Calculated properties

Calculations on YGaAl2O6 in #155 with MACE-MPA-0 (machine-learned potential) yield a formation energy of -2.89 eV per atom.
With SCAN, we obtain for ordered Ta0.25Nb0.75P in #25 (remark: doubtful: it includes the strain energy of another functional's geometry) a formation energy of -1.02 eV per atom.
With DFT-PBE, we obtain for Ta2Nb5C7 in #12 (ordering with C2/m symmetry, 38% of pairs unlike) a formation energy of -0.64 eV per atom.
Calculations on ZrTaSi2 in #11 with DFT-PBEsol yield a formation energy of -0.74 eV per atom.
Calculations on ordered Mg0.5Zn0.5O in #8 (ordering with Cm symmetry, 44% of pairs unlike) with TPSS (remark: doubtful: it includes the strain energy of another functional's geometry) yield a formation energy of -2.07 eV per atom.
Calculations on ordered PtGe0.125Si0.875 in #6 with DFT-r2SCAN yield a formation energy of -0.66 eV per atom.
With optB86b-vdW, we obtain for an ultrathin sheet of BaSnSe2Te (remark: doubtful: it includes the strain energy of another functional's geometry) a formation energy of -0.54 eV per atom.
Calculations on Ga2AlInAsBi3 in #8 with r²SCAN+SOC (remark: doubtful: it includes the strain energy of another functional's geometry) yield a formation energy of -0.08 eV per atom.
Calculations on SnSi5Ge6 in #8 with PET-OMAD-S (machine-learned potential) yield a formation energy of 0.03 eV per atom.
With revPBE, we obtain for Sn3GeSi2N8 in #6 (remark: doubtful: it includes the strain energy of another functional's geometry) a formation energy of 0.01 eV per atom.
With PBE+U, we obtain for LiTi2Fe6O13 in P1 a formation energy of -2.18 eV per atom.
Calculations on GeBiSbS4 in I-4m2 with DFT (LDA) yield a formation energy of -0.24 eV per atom.
Calculations on NiPdSi in #216 with DFT-PBE yield a formation energy of -0.46 eV per atom.
With PET-OMat-S (machine-learned potential), we obtain for Nb2W3C2N3 in #6 a formation energy of -0.57 eV per atom.
With PBE+D3(BJ), we obtain for Zr2Pt3S2Se8 in #164 a formation energy of -0.82 eV per atom.
Calculations on Ca4Mn2O7 in #64 with PBE+U yield a formation energy of -2.82 eV per atom.
Calculations on TiGe3O6 in #123 with DFT (LDA) yield a formation energy of -1.83 eV per atom.
Calculations on AuCu3-type ScIn3 in Pm-3m with DFT-PBE yield a formation energy of -0.30 eV per atom.
Calculations on WMoPt3Al7 in #149 with DFT-PBE yield a formation energy of -0.40 eV per atom.
With DFT-PBEsol, we obtain for Sr2AsVO6 in #123 a formation energy of -2.42 eV per atom.
With SCAN, we obtain for Hg2In in #139 (remark: doubtful: it includes the strain energy of another functional's geometry) a formation energy of 0.00 eV per atom.
With MS2, we obtain for CoPt2NiGe4 in #6 (remark: doubtful: it includes the strain energy of another functional's geometry) a formation energy of -0.43 eV per atom.
Calculations on Ta5VN6 in #8 with DFT-r2SCAN yield a formation energy of -1.31 eV per atom.
Calculations on ordered VS0.5Se1.5 in #156 with DFT (LDA) (remark: doubtful: it includes the strain energy of another functional's geometry) yield a formation energy of -0.81 eV per atom.
With DFT-r2SCAN, we obtain for MgGeO2 in P4mm (remark: doubtful: it includes the strain energy of another functional's geometry) a formation energy of -1.77 eV per atom.
Calculations on CrP3O9 in #9 with PBE+U yield a formation energy of -2.60 eV per atom.
Calculations on BiSc3Se2Te4 in #160 with DFT (LDA) (remark: doubtful: it includes the strain energy of another functional's geometry) yield a formation energy of -1.10 eV per atom.
With DFT-r2SCAN, we obtain for B6N5Sb in R32 (remark: doubtful: it includes the strain energy of another functional's geometry) a formation energy of -0.35 eV per atom.
With PET-OMAD-S (machine-learned potential), we obtain for MoAl2 in #141 a formation energy of -0.16 eV per atom.
With DFT-PBE, we obtain for CuAu-type In0.5Ga0.5As a formation energy of -0.26 eV per atom.
Calculations on YNbCoZn in #38 with DFT-PBE yield a formation energy of -0.01 eV per atom.
Calculations on B1 TiC with DFT-PBE yield a formation energy of -0.93 eV per atom. When it is measured, the formation enthalpy is -183.8 kJ/mol, or -0.9525 eV/atom (face-centred cubic, 298 K).